Calculated properties

Q: What does r2SCAN give for Sr2Ca2AsS2Cl [Imm2, orthorhombic]?
A: The ΔEf is -2.19 eV per atom.

Task: estimate the HSE06 result for YTi2Ru3 [P4/mmm, tetragonal].
Answer: ΔEf -0.77 eV per atom

Task: estimate the SCAN+rVV10 result for Ba4S3Se [Pm-3m, cubic].
Answer: ΔEf -2.44 eV per atom

Task: estimate the HSE06 result for B7AlN4P4 [P3m1, trigonal] (remark: doubtful: it includes the strain energy of another functional's geometry).
Answer: ΔEf -0.45 eV per atom

Task: estimate the r2SCAN result for TiMoZn4 [F-43m, cubic].
Answer: ΔEf -0.15 eV per atom

Q: What does HSE06 give for AlZrCN [R3m, rhombohedral]?
A: The ΔEf is -0.86 eV per atom.

Task: estimate the LDA result for Pt5ZnSe [P4/mmm, tetragonal].
Answer: ΔEf -0.11 eV per atom

Task: estimate the PBEsol result for LaScO3 [P6_3/mmc, hexagonal].
Answer: ΔEf -3.52 eV per atom

Task: estimate the PET-OMat-S (machine-learned potential) result for SrAgCuGe2 [I-4m2, tetragonal].
Answer: ΔEf -0.33 eV per atom

Q: What does HSE06 give for RuB2 [Pmmn]?
A: The ΔEf is -0.39 eV per atom.

Q: What does LDA give for In2Ga3AsP4 [Imm2, orthorhombic] (remark: doubtful: it includes the strain energy of another functional's geometry)?
A: The ΔEf is -0.30 eV per atom.

Task: estimate the LDA result for CuHg2InTe4 [I-42m, tetragonal].
Answer: ΔEf -0.17 eV per atom

Task: estimate the OFR2 result for Ta4VN5 [P-6m2, hexagonal].
Answer: ΔEf -1.37 eV per atom

Task: estimate the PET-MAD-S 1.6 (machine-learned potential) result for Zr2AgAl [I4/mmm, tetragonal].
Answer: ΔEf -0.28 eV per atom

Task: estimate the LDA result for Ag4SiGeSeS5 [Cm, monoclinic] (remark: doubtful: it includes the strain energy of another functional's geometry).
Answer: ΔEf -0.29 eV per atom

Task: estimate the SevenNet-l3i5 (machine-learned potential) result for NbIr [P4/mmm].
Answer: ΔEf -0.49 eV per atom